Calculated properties

crystal, symmetry, system, theory, remark, result
La3Mg3PdPt2, "P-62m, no. 189", -, PET-MAD-S 1.6 (machine-learned potential), without LO-TO splitting, highest phonon wavenumber at q = 0 (without LO–TO splitting) 253 cm⁻¹
CoO6PbRu(11-20), "P312, no. 149", 10.1 Å thick film, r2SCAN, doubtful, specific surface energy 0.8 J m-2